Simulation summary

- lone F ad-atom on Nb(110): r²SCAN+rVV10 distance to the nearest Nb atom (at the easiest hop's saddle) 2.12 Å, height above the clean surface's outermost atom (at the easiest hop's saddle) 1.52 Å, Bader charge (at the easiest hop's saddle) -0.78 e, magnitude of its Hirshfeld spin moment (at the easiest hop's saddle) 0.00 μB